{"compound": "Hf3VC2Si2", "space_group": "P3m1", "method": "DFT (PBEsol)", "minimum optical phonon frequency ω_min at the Γ point (imaginary modes negative) [cm-1]": 74.36}
{"compound": "ordered MgS0.5Se0.5", "space_group": "P-4m2", "system": "(100) in-plane biaxial strain of +0.5%", "method": "M05", "computed energy band gap [eV]": 5.26}